Computed values

Q: What does r2SCAN meta-GGA give for one bromine atom captured by a single vacancy in Cu (Fm3̄m) (nearest neighbors of Br: 12 Cu)?
A: The Bader charge of Br is -0.46 e and the Bader volume of Br is 17.2 Å³.